First-principles data

Compound; Space group; Case; Theory; Remark; Result
ordered Si0.5Ge0.25Sn0.25; #115; +0.5% biaxial strain in the (110) plane; PET-MAD-S 1.6 (machine-learned potential); -; "energy difference ΔE with respect to the unstrained lattice 0.431 meV/atom; ⟨σ∥⟩ (tension positive) 0.535 GPa"
MoWSe2Te2; #156; +1.6% uniaxial strain along [1-100], other dimensions held; rev-vdW-DF2; -; "energy difference ΔE with respect to the unstrained lattice 2.598 meV/atom; uniaxial stress (+ tensile, − compressive) 2.337 GPa"
ordered ReSe1.5S0.5; -; two-dimensional structure, +1.5% biaxial strain in its plane; PET-MAD-S 1.6 (machine-learned potential); -; "energy difference ΔE with respect to the unstrained lattice 6.545 meV/atom; mean in-plane stress (σxx + σyy)/2 (negative in compression) 2.167 N/m"
YTlBr4; Cmmm; +0.75% uniaxial strain along [001]; PBEsol; -; "energy difference ΔE with respect to the unstrained lattice 0.151 meV/atom; uniaxial stress (+ tensile, − compressive) 0.195 GPa"
ThCr2Si2-type Ru2BaAs2; #139; -2.25% biaxial strain in the (001) plane, other dimensions held; PET-MAD-S 1.6 (machine-learned potential); -; "energy difference ΔE with respect to the unstrained lattice 15.24 meV/atom; ⟨σ∥⟩ (tension positive) -5.286 GPa"
Ni6CoFe7; #123; -2.4% uniaxial strain along [001]; MACE-MPA-0 (machine-learned potential); -; "energy difference ΔE with respect to the unstrained lattice 3.469 meV/atom; uniaxial stress (+ tensile, − compressive) -3.818 GPa"
Mn2PtPd5; P4/mmm; -1.6% biaxial strain in the (110) plane; PET-OMat-S (machine-learned potential); -; "energy difference ΔE with respect to the unstrained lattice 6.241 meV/atom; ⟨σ∥⟩ (tension positive) -4.229 GPa"
ordered Si0.25Ge0.75; #115; -3% biaxial strain in the (001) plane; HSE06; doubtful: it includes the strain energy of another functional's geometry; energy difference ΔE with respect to the unstrained lattice 28.51 meV/atom
Hg5S4Te; I-4m2; +3% biaxial strain in the (100) plane; MACE-MPA-0 (machine-learned potential); -; "energy difference ΔE with respect to the unstrained lattice 11.79 meV/atom; ⟨σ∥⟩ (tension positive) 2.117 GPa"
In3AsSb2; P3m1; +1.5% biaxial strain in the (0001) plane; SevenNet-0 (machine-learned potential); -; "energy difference ΔE with respect to the unstrained lattice 2.790 meV/atom; ⟨σ∥⟩ (tension positive) 0.872 GPa"
cubic SnCsBr3; -; +1% biaxial strain in the (110) plane, other dimensions held; PET-OMAD-S (machine-learned potential); -; "energy difference ΔE with respect to the unstrained lattice 1.125 meV/atom; ⟨σ∥⟩ (tension positive) 0.466 GPa"
ZrTiSiGe; Pm; +1.6% uniaxial strain along [010], other dimensions held; SevenNet-l3i5 (machine-learned potential); -; "energy difference ΔE with respect to the unstrained lattice 2.569 meV/atom; uniaxial stress (+ tensile, − compressive) 2.934 GPa"